Computed values

| formula | space group | theory | result |
|---|---|---|---|
| LaPt3Cu2 | P6/mmm | MACE-MPA-0 (machine-learned potential) | elastic stiffness c44 50.80 GPa; νH 0.318; longitudinal acoustic velocity (polycrystalline average) 4.165 km s⁻¹; polycrystalline transverse sound velocity 2.150 km s⁻¹; elastic-constant Debye temperature TD 275.1 K |
| Pt4NbW3 | I4/mmm | GGA-PBEsol | elastic stiffness c44 194.7 GPa; νH 0.287; longitudinal acoustic velocity (polycrystalline average) 5.134 km s⁻¹; polycrystalline transverse sound velocity 2.807 km s⁻¹; elastic-constant Debye temperature TD 375.7 K |
| CaAuRuSi2 | I-4m2 | MACE-MPA-0 (machine-learned potential) | elastic stiffness c44 51.85 GPa; νH 0.317; longitudinal acoustic velocity (polycrystalline average) 4.886 km s⁻¹; polycrystalline transverse sound velocity 2.531 km s⁻¹; elastic-constant Debye temperature TD 323.2 K |
| TaV2Mo5 | I4/mmm | PET-OMAD-S (machine-learned potential) | elastic stiffness c44 50.45 GPa; νH 0.360; longitudinal acoustic velocity (polycrystalline average) 5.515 km s⁻¹; polycrystalline transverse sound velocity 2.580 km s⁻¹; elastic-constant Debye temperature TD 351.1 K |
| LiIBr2 | P6_3/mmc | HISS | elastic stiffness c44 -0.85 GPa |
| SrCdSn2P4 | I-4 | PET-OMat-S (machine-learned potential) | elastic stiffness c44 17.64 GPa; νH 0.384; longitudinal acoustic velocity (polycrystalline average) 3.726 km s⁻¹; polycrystalline transverse sound velocity 1.616 km s⁻¹; elastic-constant Debye temperature TD 177.1 K |
| MgLuCu2 | Fm-3m | r²SCAN | elastic stiffness c44 32.12 GPa; νH 0.339; longitudinal acoustic velocity (polycrystalline average) 3.926 km s⁻¹; polycrystalline transverse sound velocity 1.938 km s⁻¹; elastic-constant Debye temperature TD 250.9 K |
| Hf3N | R-3c | PET-MAD-S 1.6 (machine-learned potential) | elastic stiffness c44 102.3 GPa; νH 0.228; longitudinal acoustic velocity (polycrystalline average) 4.499 km s⁻¹; polycrystalline transverse sound velocity 2.670 km s⁻¹; elastic-constant Debye temperature TD 341.4 K |
| LuTaN2 | P6_3/mmc | MACE-MPA-0 (machine-learned potential) | elastic stiffness c44 197.7 GPa; νH 0.242; longitudinal acoustic velocity (polycrystalline average) 6.497 km s⁻¹; polycrystalline transverse sound velocity 3.788 km s⁻¹; elastic-constant Debye temperature TD 554.4 K |
| NbPd6Sn | P4/mmm | MACE-MPA-0 (machine-learned potential) | elastic stiffness c44 76.70 GPa; νH 0.312; longitudinal acoustic velocity (polycrystalline average) 4.806 km s⁻¹; polycrystalline transverse sound velocity 2.514 km s⁻¹; elastic-constant Debye temperature TD 331.1 K |
| ZrNi2Hg3 | P6/mmm | PET-OMat-S (machine-learned potential) | elastic stiffness c44 46.03 GPa; νH 0.378; longitudinal acoustic velocity (polycrystalline average) 3.563 km s⁻¹; polycrystalline transverse sound velocity 1.579 km s⁻¹; elastic-constant Debye temperature TD 199.2 K |
| Li3LuAs2 | P-3m1 | PET-MAD-S 1.6 (machine-learned potential) | elastic stiffness c44 49.72 GPa; νH 0.185; longitudinal acoustic velocity (polycrystalline average) 4.583 km s⁻¹; polycrystalline transverse sound velocity 2.848 km s⁻¹; elastic-constant Debye temperature TD 365.7 K |